N out-diffusion at the Si/Ti-terminated Ti5Si3(0001) surface, N coverage 4.2 atoms/nm² (2 per cell), most weakly bound atom moving from its most stable subsurface site (depth ≤ 2.15 Å) to its most stable surface site, the rest staying adsorbed by BEEF-vdW + harmonic transition-state theory on rescaled rev-vdW-DF2 geometries and vibrations (remark: not checked against measurements; a whole plane shifted sideways, so it may depend on the slab's size; a lower route may have been missed; rough, as the saddle is mainly a motion of other atoms) => lg(k/s⁻¹) at 200 °C -20.4, lg(k/s⁻¹) at 300 °C -14.5, lg(k/s⁻¹) at 400 °C -10.4
inward migration of N at the Si-terminated t-WSi2(112) surface, 4.8 at./nm² of adsorbed N (4 per simulation cell), surface-to-subsurface migration of the weakest-bound atom between its most stable sites, final depth up to 2.15 Å, others as surface spectators by BEEF-vdW + harmonic transition-state theory on rescaled rev-vdW-DF2 geometries and vibrations (remark: not checked against measurements; the saddle leads to a state with a displaced host atom) => lg(k/s⁻¹) at 200 °C -7.6, lg(k/s⁻¹) at 300 °C -4.0, lg(k/s⁻¹) at 400 °C -1.5
inward transport of atomic chlorine at the ScSi (010) facet terminated by scandium, axes c < a < b, 1.7 Cl atoms/nm², from its most stable site on the surface to that 2.15 to 4.3 Å deep by r2SCAN+rVV10 + harmonic transition-state theory on rescaled rev-vdW-DF2 geometries and vibrations (remark: not checked against measurements; the saddle leads to a state with a displaced host atom) => lg(k/s⁻¹) at 200 °C -53.5, lg(k/s⁻¹) at 300 °C -42.0, lg(k/s⁻¹) at 400 °C -34.0
near-surface outward diffusion of atomic H in the Si-terminated PtSi(011) slab, axes b < a < c, the most weakly bound atom of an adsorbed layer of 10.1 H atoms/nm² (8 per cell), with the others left on the surface, from its most stable site 2.37 to 4.73 Å deep to that up to 2.37 Å deep, no tunneling by RPBE + harmonic transition-state theory on rescaled rev-vdW-DF2 geometries and vibrations (remark: not checked against measurements) => lg(k/s⁻¹) at 200 °C 10.0, lg(k/s⁻¹) at 300 °C 10.5, lg(k/s⁻¹) at 400 °C 10.8
borosilicate glass with four B to 15 Si (modelled as Si30B8O72), reaction B-O + HCl → B-Cl + H-O of one molecule with one B-O bond, at one 1.37 Å bond picked as typical, with the attacked B bonded to 3 O, and the leaving O to 1 B and 1 Si at an angle of 131° to the bond by transition-state theory on r2SCAN+rVV10 (remark: not checked against measurements; the glass is a bond-switching model; may be several orders of magnitude too high; the highest of 2 saddles; no tunnelling or back reaction) => log10 of the reaction rate constant k in s⁻¹ at 25 °C, starting from the molecular precursor state beside the bond -4.9, log10 of the rate in s⁻¹, normalized per bond, at the equilibrium gas loading for 1 bar and 25 °C -9.3
organosilicate glass (SiCOH) with one methyl group to three Si (modelled as Si30C10O55H30), reaction Si-CH3 + HBr → Si-Br + CH4 of one molecule with one Si-CH3 bond, at one 1.83 Å bond picked as typical, with the attacked Si bonded to 3 O and 1 C, and the leaving C to 3 H and 1 Si at angles of 110°, 110° and 112° to the bond by transition-state theory on r2SCAN+rVV10 (remark: not checked against measurements; the glass is a bond-switching model; may be several orders of magnitude too high; no tunnelling or back reaction) => log10 of the reaction rate constant k in s⁻¹ at 25 °C, starting from the molecular precursor state beside the bond -13.9, log10 of the rate in s⁻¹, normalized per bond, at the equilibrium gas loading for 1 bar and 25 °C -23.5
inward diffusion of C at the TiN(100) surface, from the most stable adsorbed state of C to its most stable absorbed state at depth ≤ 2.15 Å, at 1.4 atoms/nm² by r2SCAN+rVV10 + harmonic transition-state theory on rescaled rev-vdW-DF2 geometries and vibrations (remark: not checked against measurements; run without spin, though it may be magnetic) => lg(k/s⁻¹) at 200 °C 6.6, lg(k/s⁻¹) at 300 °C 7.7, lg(k/s⁻¹) at 400 °C 8.4
inward diffusion of H at the Mo/Si-terminated tetragonal MoSi2(110) surface, 1.9 H atoms/nm², from its most stable site on the surface to that up to 2.15 Å deep, no tunneling by r2SCAN+rVV10 + harmonic transition-state theory on rescaled rev-vdW-DF2 geometries and vibrations (remark: not checked against measurements) => lg(k/s⁻¹) at 200 °C -2.7, lg(k/s⁻¹) at 300 °C 0.0, lg(k/s⁻¹) at 400 °C 1.8
outward diffusion of B at the stepped Ir(211) surface, 1.4 B atoms/nm², from its most stable site up to 2.15 Å deep to that on the surface by rev-vdW-DF2 + harmonic transition-state theory (remark: not checked against measurements; the saddle leads to a state with a displaced host atom) => lg(k/s⁻¹) at 200 °C 6.4, lg(k/s⁻¹) at 300 °C 7.6, lg(k/s⁻¹) at 400 °C 8.4
inward F diffusion at Mo(111), fluorine at 1.9 atoms per nm², moving from its lowest energy minimum at depths up to 2.15 Å to its lowest at depths of 2.15 to 4.3 Å by r2SCAN+rVV10 + harmonic transition-state theory on rescaled rev-vdW-DF2 geometries and vibrations (remark: not checked against measurements) => lg(k/s⁻¹) at 200 °C 4.4, lg(k/s⁻¹) at 300 °C 5.8, lg(k/s⁻¹) at 400 °C 6.7